compound & symmetry & method & result \\
\hline
Y-Ga compound YGa & Cmcm & DFT (LDA) & density of states within about 0.4 eV of the Fermi level 0.835 states/eV per atom \\
manganese rhodium bismuth antimonide Mn4Rh4BiSb3 & P-43m & DFT (PBEsol) & density of states within about 0.4 eV of the Fermi level 0.647 states/eV per atom; spin polarisation near the Fermi level 15.81 %; largest spin moment on one atom 3.557 μB \\
W-Pt-Ni compound WPt2Ni & P4/mmm & hybrid DFT (HSE06) & density of states within about 0.4 eV of the Fermi level 0.527 states/eV per atom; spin polarisation near the Fermi level 55.60 %; largest spin moment on one atom 1.226 μB \\
Mo-Ni compound MoNi5 & P-1 & DFT (r2SCAN) & density of states within about 0.4 eV of the Fermi level 0.998 states/eV per atom; highest zone-centre vibration of the computed cell 287.9 cm⁻¹ \\